At the WC level, BaCa2Mg (P4mm) shows an average DOS within approximately ±0.4 eV of the Fermi level of 1.164 states/eV per atom.
According to TM, CrPt (P4/mmm) has an atomic volume of 13.3 Å3/atom.